* reaction of HBr with GaCl₂(H₂O)–AsH₂ (model compound for GaAs) that cleaves the Ga–As linkage in aqueous solution, 3 extra explicit H2O, [preassociated etchant] = 1 M, via initial coordination of the entering group to the metal: ωB97M-V/SMD//B3LYP-D4 (remark: this method missed its lab check; includes the metal's uptake of water; the metal may hold too few waters) electronic energy of the first transition state relative to the separated reactants (Ga-Br forms, Ga-O breaks and H transfer) -7.3 kJ/mol, electronic energy of the first intermediate relative to the separated reactants (with the bond whole and a new group other than water on the metal) -61.2 kJ/mol, electronic energy of the second transition state relative to the separated reactants (H transfer) -6.9 kJ/mol
* bare Cu(111), C atom (bonded to 3 H and C; one of 2 alike) of intact adsorbed iPrOH, coverage 1.14 per nm²: RPBE ΔSCF on r2SCAN+rVV10 geometries (remark: not checked against measurements; the hole is probably overscreened in this small cell) core-level C 1s binding-energy shift (relative to C bonded to 3 H and C in gaseous iPrOH, a mean over 2 such atoms, after adding the adsorbate-free surface's work function) -1.07 eV